Simulation summary

Q: What does r2SCAN+rVV10 give for Na2V2Br5Cl in No. 38 (remark: not the ground state)?
A: The electron effective mass is 0.61 m_0.

Task: estimate the DFT (LDA) result for LiZnAs in P4/nmm.
Answer: electron effective mass 0.39 m_0

Q: What does DFT-PBEsol give for Ag2CaGeCl6 in No. 146?
A: The electron effective mass is 1.25 m_0.

Q: What does DFT-PBEsol give for OsRuFe2P8 in No. 12?
A: The electron effective mass is 1.16 m_0.

Q: What does DFT-PBEsol give for V2CdCl6 in C2/m (remark: not the ground state)?
A: The electron effective mass is 0.54 m_0.

Task: estimate the TASK result for ScGa2AlN4 in No. 25.
Answer: electron effective mass 0.32 m_0

Task: estimate the DFT-PBEsol result for Sr2BiTaO6 in No. 225.
Answer: electron effective mass 0.57 m_0

Task: estimate the DFT-r2SCAN result for Li3TaTe4 in No. 215.
Answer: electron effective mass 1.33 m_0

Task: estimate the DFT-r2SCAN result for Ca3AlGaAs4 in C2.
Answer: electron effective mass 0.42 m_0

Task: estimate the WC result for Cu2CdSiS2TeSe in P1.
Answer: electron effective mass 0.11 m_0

Task: estimate the DFT-r2SCAN result for Ba3Cd3SbAs2H3 in No. 146.
Answer: electron effective mass 0.17 m_0

Q: What does DFT-PBEsol give for Ca3MoO6 in No. 146 (remark: doubtful)?
A: The electron effective mass is 2.51 m_0.